DFT results

Q: What does DFT-PBE give for a wurtzite GaAs(10-10) slab (t_film = 13.7 Å) (remark: doubtful: it includes the strain energy of another functional's geometry)?
A: The surface energy is 0.47 J/m2.
Measurements on GaAs (zinc-blende, F-43m) find a surface energy of 0.86 J/m² ((110) face).

Task: estimate the MACE-MPA-0+D3(BJ) (machine-learned potential) result for Ge3SiO8 (C2/m, #12).
Answer: energy of formation -2.13 eV/atom

Task: estimate the PET-OMat-S (machine-learned potential) result for Al2Ru (Fm-3m).
Answer: volume 16.8 Å³/atom

Q: What does PBE+U give for γ-HMnO2 (P21/c, #14)?
A: The largest spin moment on one atom is 3.833 μB.

Task: estimate the vdW-DF-cx result for VTaO4 (F222).
Answer: net moment 0.32 μB/atom

Q: What does DFT-r2SCAN give for the (001) surface of rock-salt PbSe (Fm-3m) (12.4 Å film)?
A: The computed smallest direct gap is 1.355 eV.
When bulk PbSe (rocksalt, Fm-3m) is measured, the smallest direct gap is 0.29 eV (300 K).

Task: estimate the DFT-PBEsol result for a B1 TaC(110) slab (t_film = 4.8 Å).
Answer: density of states within about 0.2 eV of the Fermi level 0.666 states/eV per atom

Q: What does PET-OMat-S (machine-learned potential) give for an arsenic dopant on a selenium site (As_Se) (site 2 of 5) in Hg2Cd4SSe5 (P3m1, #156) (substitution level 1/15)?
A: The substitution energy is 1.78 eV.